Calculated properties

crystal & case & method & remark & result \\
\hline
neutral Ru atom interacting with a neutral Ir atom in vacuum & lowest state found, E(AB) − E(A) − E(B) & scalar-relativistic ωB97M-V & not checked against measurements & interaction energy (0.4 Å apart) 7673.7 eV; interaction energy (0.45 Å apart) 5322.4 eV; interaction energy (0.5 Å apart) 3770.5 eV; interaction energy (0.6 Å apart) 2041.6 eV; interaction energy (0.7 Å apart) 1172.6 eV; interaction energy (0.8 Å apart) 682.8 eV \\
an isolated pair of neutral Au and Bi atoms & lowest electronic state found, relative to the separate atoms & scalar-relativistic LDA & not checked against measurements & interaction energy (1 Å apart) 405.4 eV; interaction energy (1.1 Å apart) 259.3 eV \\
neutral Ga atom interacting with a neutral W atom in vacuum & lowest state found, E(AB) − E(A) − E(B) & scalar-relativistic ωB97M-V & not checked against measurements; lacks spin-orbit coupling, which matters here & interaction energy (1 Å apart) 170.5 eV; interaction energy (1.1 Å apart) 107.8 eV; interaction energy (1.2 Å apart) 68.86 eV; interaction energy (1.3 Å apart) 44.22 eV; interaction energy (1.4 Å apart) 28.52 eV; interaction energy (1.5 Å apart) 18.36 eV \\
neutral Rh atom interacting with a neutral In atom in vacuum & lowest state found, E(AB) − E(A) − E(B) & scalar-relativistic PBE0 & not checked against measurements & interaction energy (1.4 Å apart) 42.49 eV; interaction energy (1.5 Å apart) 26.62 eV; interaction energy (1.6 Å apart) 16.15 eV; interaction energy (1.8 Å apart) 4.880 eV; interaction energy (2 Å apart) 0.286 eV; interaction energy (2.2 Å apart) -1.560 eV \\
neutral S atom interacting with a neutral Tc atom in vacuum & lowest state found, E(AB) − E(A) − E(B) & scalar-relativistic CCSD(T) & not checked against measurements & interaction energy (0.3 Å apart) 4941.1 eV; interaction energy (0.35 Å apart) 3446.3 eV; interaction energy (0.4 Å apart) 2437.2 eV; interaction energy (0.45 Å apart) 1734.7 eV; interaction energy (0.5 Å apart) 1268.5 eV; interaction energy (0.6 Å apart) 730.3 eV \\
neutral Xe atom interacting with a neutral Hf atom in vacuum & lowest state found, E(AB) − E(A) − E(B) & scalar-relativistic PBE0 & not checked against measurements; lacks spin-orbit coupling, which matters here & interaction energy (2 Å apart) 7.960 eV; interaction energy (2.2 Å apart) 3.894 eV; interaction energy (2.4 Å apart) 1.887 eV; interaction energy (2.6 Å apart) 0.933 eV; interaction energy (2.8 Å apart) 0.485 eV; interaction energy (3 Å apart) 0.273 eV \\
an isolated pair of neutral Sc and Ba atoms & lowest electronic state found, relative to the separate atoms & scalar-relativistic Hartree-Fock & not checked against measurements & interaction energy (1.2 Å apart) 91.06 eV; interaction energy (1.3 Å apart) 64.20 eV; interaction energy (1.4 Å apart) 46.30 eV; interaction energy (1.5 Å apart) 33.87 eV; interaction energy (1.6 Å apart) 24.63 eV; interaction energy (1.8 Å apart) 13.23 eV \\
neutral Mg atom interacting with a neutral Al atom in vacuum & lowest state found, E(AB) − E(A) − E(B) & scalar-relativistic CCSD(T) & not checked against measurements & interaction energy (1.4 Å apart) 12.69 eV; interaction energy (1.5 Å apart) 9.678 eV; interaction energy (1.6 Å apart) 7.343 eV; interaction energy (1.8 Å apart) 4.139 eV; interaction energy (2 Å apart) 2.058 eV; interaction energy (2.2 Å apart) 0.767 eV \\
neutral Be atom interacting with a neutral Cr atom in vacuum & lowest state found, E(AB) − E(A) − E(B) & scalar-relativistic ωB97M-V & not checked against measurements & interaction energy (0.3 Å apart) 896.6 eV; interaction energy (0.35 Å apart) 613.2 eV; interaction energy (0.4 Å apart) 436.2 eV; interaction energy (0.45 Å apart) 321.1 eV; interaction energy (0.5 Å apart) 242.7 eV; interaction energy (0.6 Å apart) 143.2 eV \\
neutral He atom interacting with a neutral N atom in vacuum & lowest state found, E(AB) − E(A) − E(B) & scalar-relativistic ωB97M-V & not checked against measurements & interaction energy (0.25 Å apart) 264.1 eV; interaction energy (0.3 Å apart) 176.4 eV; interaction energy (0.35 Å apart) 120.1 eV; interaction energy (0.4 Å apart) 83.04 eV; interaction energy (0.45 Å apart) 58.12 eV; interaction energy (0.5 Å apart) 41.17 eV \\
neutral Ca atom interacting with a neutral Ag atom in vacuum & lowest state found, E(AB) − E(A) − E(B) & scalar-relativistic MP2 & not checked against measurements & interaction energy (0.7 Å apart) 552.1 eV; interaction energy (0.8 Å apart) 324.2 eV; interaction energy (0.9 Å apart) 198.6 eV; interaction energy (1 Å apart) 126.3 eV; interaction energy (1.1 Å apart) 82.19 eV; interaction energy (1.2 Å apart) 54.04 eV \\
neutral Ru atom interacting with a neutral Ag atom in vacuum & lowest state found, E(AB) − E(A) − E(B) & scalar-relativistic Hartree-Fock & not checked against measurements & interaction energy (2.4 Å apart) 0.285 eV \\
neutral Rh atom interacting with a neutral Ta atom in vacuum & lowest state found, E(AB) − E(A) − E(B) & scalar-relativistic CCSD(T) & not checked against measurements; less sure, as one determinant describes the pair poorly & interaction energy (0.8 Å apart) 632.8 eV \\
neutral He atom interacting with a neutral Tl atom in vacuum & lowest state found, E(AB) − E(A) − E(B) & scalar-relativistic CCSD(T) & not checked against measurements; lacks spin-orbit coupling, which matters here & interaction energy (1.2 Å apart) 12.38 eV; interaction energy (1.3 Å apart) 8.474 eV; interaction energy (1.4 Å apart) 5.871 eV; interaction energy (1.5 Å apart) 4.110 eV; interaction energy (1.6 Å apart) 2.900 eV; interaction energy (1.8 Å apart) 1.462 eV \\
neutral K atom interacting with a neutral Zr atom in vacuum & lowest state found, E(AB) − E(A) − E(B) & scalar-relativistic Hartree-Fock & not checked against measurements & interaction energy (2 Å apart) 4.938 eV; interaction energy (2.2 Å apart) 2.858 eV; interaction energy (2.4 Å apart) 1.743 eV; interaction energy (2.6 Å apart) 1.084 eV; interaction energy (2.8 Å apart) 0.663 eV \\
neutral Ni atom interacting with a neutral Se atom in vacuum & lowest state found, E(AB) − E(A) − E(B) & scalar-relativistic r2SCAN & not checked against measurements & interaction energy (0.6 Å apart) 835.3 eV; interaction energy (0.7 Å apart) 482.6 eV; interaction energy (0.8 Å apart) 284.0 eV; interaction energy (0.9 Å apart) 164.5 eV; interaction energy (1 Å apart) 96.81 eV; interaction energy (1.1 Å apart) 57.90 eV \\